Calculated properties

- ZrPtAl2 in Pnma, orthorhombic: DFT-r2SCAN unscreened plasma energy of the conduction electrons 1.71 eV, lowest principal unscreened plasma frequency 1.31 eV, energy of the lowest plasmon mode 17.80 eV, solar absorptance at zero transmittance 45 %, visible light transmittance of a 10 nm film 18 %, hyperbolic bandwidth 0.00 eV
- Y2SnSi2 in P4/mbm, tetragonal: DFT-r2SCAN unscreened plasma energy of the conduction electrons 3.47 eV, lowest principal unscreened plasma frequency 3.18 eV, energy of the lowest plasmon mode 14.81 eV, LSPR quality factor −ε′/ε″ (λ = 633 nm) 0.16, solar absorptance at zero transmittance 40 %, visible light transmittance of a 10 nm film 22 %
- Zn28In in I-43m, cubic: DFT-r2SCAN unscreened plasma energy of the conduction electrons 7.96 eV, energy of the lowest plasmon mode 11.94 eV, LSPR quality factor −ε′/ε″ (λ = 633 nm) 1.7, solar absorptance at zero transmittance 12 %, visible light transmittance of a 10 nm film 10 %, mean ε2 over 800–2500 nm (interband only, no Drude term) 63
- YPtAl4 in Cmcm: DFT-r2SCAN unscreened plasma energy of the conduction electrons 4.49 eV, lowest principal unscreened plasma frequency 2.83 eV, energy of the lowest plasmon mode 15.95 eV, LSPR quality factor −ε′/ε″ (λ = 633 nm) 0.13, solar absorptance at zero transmittance 39 %, visible light transmittance of a 10 nm film 20 %
- Pd2Au5In4 in P2/m, monoclinic: DFT-r2SCAN unscreened plasma energy of the conduction electrons 5.57 eV, lowest principal unscreened plasma frequency 5.11 eV, energy of the lowest plasmon mode 10.01 eV, LSPR quality factor −ε′/ε″ (λ = 633 nm) 1.3, solar absorptance at zero transmittance 25 %, visible light transmittance of a 10 nm film 28 %
- YAu4In in Cmmm: DFT-r2SCAN unscreened plasma energy of the conduction electrons 5.01 eV, lowest principal unscreened plasma frequency 4.73 eV, energy of the lowest plasmon mode 11.44 eV, LSPR quality factor −ε′/ε″ (λ = 633 nm) 0.32, solar absorptance at zero transmittance 36 %, visible light transmittance of a 10 nm film 23 %
- LaNi2As2 in P4/nmm, tetragonal: DFT-r2SCAN unscreened plasma energy of the conduction electrons 3.69 eV, lowest principal unscreened plasma frequency 2.82 eV, energy of the lowest plasmon mode 16.15 eV, solar absorptance at zero transmittance 47 %, visible light transmittance of a 10 nm film 30 %, hyperbolic bandwidth 0.00 eV
- Ba2Mg6ZnAl in R-3m, rhombohedral: DFT-r2SCAN unscreened plasma energy of the conduction electrons 2.44 eV, lowest principal unscreened plasma frequency 1.95 eV, energy of the lowest plasmon mode 9.50 eV, LSPR quality factor −ε′/ε″ (λ = 633 nm) 0.47, solar absorptance at zero transmittance 35 %, visible light transmittance of a 10 nm film 23 %
- Ca5Au2Cd in I4/mcm, tetragonal: DFT-r2SCAN unscreened plasma energy of the conduction electrons 3.20 eV, lowest principal unscreened plasma frequency 2.99 eV, energy of the lowest plasmon mode 8.65 eV, LSPR quality factor −ε′/ε″ (λ = 633 nm) 1.2, solar absorptance at zero transmittance 28 %, visible light transmittance of a 10 nm film 46 %
- SrRh2SiP in I4mm, tetragonal: DFT-r2SCAN unscreened plasma energy of the conduction electrons 3.62 eV, lowest principal unscreened plasma frequency 3.48 eV, energy of the lowest plasmon mode 15.93 eV, solar absorptance at zero transmittance 49 %, visible light transmittance of a 10 nm film 30 %, hyperbolic bandwidth 0.00 eV
- Zr6AlSn2 in P-62m, hexagonal: DFT-r2SCAN unscreened plasma energy of the conduction electrons 2.64 eV, lowest principal unscreened plasma frequency 1.77 eV, energy of the lowest plasmon mode 15.88 eV, LSPR quality factor −ε′/ε″ (λ = 633 nm) 0.26, solar absorptance at zero transmittance 47 %, visible light transmittance of a 10 nm film 33 %
- Ta3VMo4 in P4/mmm: DFT-r2SCAN unscreened plasma energy of the conduction electrons 7.59 eV, lowest principal unscreened plasma frequency 7.08 eV, energy of the lowest plasmon mode 11.69 eV, LSPR quality factor −ε′/ε″ (λ = 633 nm) 0.10, solar absorptance at zero transmittance 34 %, visible light transmittance of a 10 nm film 21 %
- Sr2Au2In in P4/mbm, tetragonal: DFT-r2SCAN unscreened plasma energy of the conduction electrons 4.48 eV, lowest principal unscreened plasma frequency 4.16 eV, energy of the lowest plasmon mode 9.14 eV, LSPR quality factor −ε′/ε″ (λ = 633 nm) 0.28, solar absorptance at zero transmittance 37 %, visible light transmittance of a 10 nm film 36 %
- CaPdSb in P-6m2, hexagonal: DFT-r2SCAN unscreened plasma energy of the conduction electrons 5.06 eV, lowest principal unscreened plasma frequency 4.53 eV, energy of the lowest plasmon mode 1.67 eV, width of the transparency window above the plasmon 0.22 eV, solar absorptance at zero transmittance 45 %, visible light transmittance of a 10 nm film 31 %
- V2AlB6 in P6/mmm, hexagonal: DFT-r2SCAN unscreened plasma energy of the conduction electrons 3.48 eV, lowest principal unscreened plasma frequency 3.33 eV, solar absorptance at zero transmittance 44 %, visible light transmittance of a 10 nm film 22 %, hyperbolic bandwidth 0.00 eV, mean ε2 over 800–2500 nm (interband only, no Drude term) 33
- LaAuAl3 in I4mm, tetragonal: DFT-r2SCAN unscreened plasma energy of the conduction electrons 4.16 eV, lowest principal unscreened plasma frequency 3.95 eV, energy of the lowest plasmon mode 13.23 eV, LSPR quality factor −ε′/ε″ (λ = 633 nm) 0.15, solar absorptance at zero transmittance 41 %, visible light transmittance of a 10 nm film 20 %
- CaLa2AlN in P4/mmm, tetragonal: r2SCAN+rVV10 unscreened plasma energy of the conduction electrons 1.87 eV, energy of the lowest plasmon mode 11.15 eV, solar absorptance at zero transmittance 53 %, visible light transmittance of a 10 nm film 29 %, hyperbolic bandwidth 0.00 eV, mean ε2 over 800–2500 nm (interband only, no Drude term) 19
- CaPdPtGa2 in P4/nmm, tetragonal: DFT-r2SCAN unscreened plasma energy of the conduction electrons 4.28 eV, lowest principal unscreened plasma frequency 3.72 eV, energy of the lowest plasmon mode 13.68 eV, LSPR quality factor −ε′/ε″ (λ = 633 nm) 0.89, solar absorptance at zero transmittance 31 %, visible light transmittance of a 10 nm film 34 %
- AgZr3S6 in R-3: DFT-r2SCAN unscreened plasma energy of the conduction electrons 2.30 eV, lowest principal unscreened plasma frequency 1.08 eV, energy of the lowest plasmon mode 1.03 eV, width of the transparency window above the plasmon 0.75 eV, solar absorptance at zero transmittance 70 %, visible light transmittance of a 10 nm film 46 %
- ScNbC2 in P6_3/mmc, hexagonal: DFT-r2SCAN unscreened plasma energy of the conduction electrons 3.43 eV, lowest principal unscreened plasma frequency 3.10 eV, energy of the lowest plasmon mode 2.87 eV, width of the transparency window above the plasmon 0.00 eV, LSPR quality factor −ε′/ε″ (λ = 633 nm) 0.12, solar absorptance at zero transmittance 49 %
- AmPd2 in Fd-3m: DFT-r2SCAN unscreened plasma energy of the conduction electrons 2.86 eV, energy of the lowest plasmon mode 8.88 eV, solar absorptance at zero transmittance 43 %, visible light transmittance of a 10 nm film 20 %, mean ε2 over 800–2500 nm (interband only, no Drude term) 32
- CaMo2Ge2C in P4/mmm: DFT-r2SCAN unscreened plasma energy of the conduction electrons 3.61 eV, lowest principal unscreened plasma frequency 2.31 eV, energy of the lowest plasmon mode 18.63 eV, solar absorptance at zero transmittance 47 %, visible light transmittance of a 10 nm film 23 %, hyperbolic bandwidth 0.00 eV
- CaPt3As in P4/nmm, tetragonal: DFT-r2SCAN unscreened plasma energy of the conduction electrons 3.71 eV, lowest principal unscreened plasma frequency 3.56 eV, energy of the lowest plasmon mode 13.36 eV, LSPR quality factor −ε′/ε″ (λ = 633 nm) 0.04, solar absorptance at zero transmittance 43 %, visible light transmittance of a 10 nm film 22 %
- CoGaGe2 in Cmcm, orthorhombic: DFT-r2SCAN unscreened plasma energy of the conduction electrons 3.54 eV, lowest principal unscreened plasma frequency 2.77 eV, energy of the lowest plasmon mode 18.11 eV, solar absorptance at zero transmittance 43 %, visible light transmittance of a 10 nm film 15 %, hyperbolic bandwidth 0.00 eV